Simulation summary

Crystal  Case  Theory  Remark  Result
first TS for hydrolysing the Si-O bond of the Si(OH)₂F-OSi(OH)₃ cluster, a model of SiO₂, in acid with H₃O⁺ in water  4 further explicit waters, etchant at 1 mol/L, associative path; at this point: Si-O forms  ωB97M-V/SMD//B3LYP-D4  -  Wiberg index of the scissile Si–O bond to the leaving group 0.71; charge of the central Si in Knizia's intrinsic atomic orbital scheme 1.97 e; IAO charge q(O) of the leaving atom -1.02 e; WBI of the forming Si–O bond 0.21
hydroxylated beta-Ga₂O₃ (010) surface with 5.8 terminal and 5.8 bridging OH groups per square nanometre  reaction O-H* + O-GaCl2* → (O)2GaCl* + HCl (later ligand exchange; following O-H* + GaCl3 → O-GaCl2* + HCl; the grafted Ga is bonded to one O and two OH of the surface), cell cross-section 1.37 nm² parallel to the surface  rev-vdW-DF2//r²SCAN+rVV10  not checked against measurements  reaction energy including product desorption 1.54 eV; energy of reaction to the separated products, best of the sites examined 1.51 eV; ΔE_rxn (adsorbed products, before desorption) 1.20 eV; ΔE_des of the gaseous product 0.35 eV
alpha-Al₂O₃  Ta interstitial, M_tot = 2 μ_B at q = -1, M_tot = 1 μ_B at q = -2, metastable state at q = -1  HSE06  one charge is never the lowest (negative U)  trap level Et − Ev (2-/1-) 6.01 eV; trap depth Ec − Et (2-/1-) 2.11 eV
single Rh_N substitution 2.1 Å below the (100) surface of TiN  -  rev-vdW-DF2  this method missed its lab check on pure metals  defect formation energy of substitutional Rh at N site, referenced to elemental solid Rh and gaseous NH₃ minus 3/2 H₂ 5.97 eV; energy change on moving the impurity to this site from an equivalent site 4.3 Å below the surface -0.30 eV